DFT results

Zr₃MgN₄ [I4/mmm, no. 139], (101) surface plane, terminated by half a layer of MgN over ZrN; DFT-r2SCAN; outer atoms move out from slab middle (Mg): -0.09 Å; outer atoms move out from slab middle (N): -0.11 Å
Ba₂CuB₂O₆ [C2/m, no. 12], (100) surface plane, terminated by Ba over O; DFT-r2SCAN; outer atoms move out from slab middle (Ba): -0.24 Å